crystal; symmetry; system; theory; remark; initial-state Hf 4f binding-energy shift from the perfect crystal (one atom 2.8 Å from the defect's centre) [eV]; initial-state Hf 4f binding-energy shift from the perfect crystal (one atom 3.0 Å from the defect's centre) [eV]
monoclinic hafnia; P21/c; Al_Hf-In_Hf pair, charge state -2; r2SCAN; such values missed their lab check, which had only other elements; -0.67; -0.43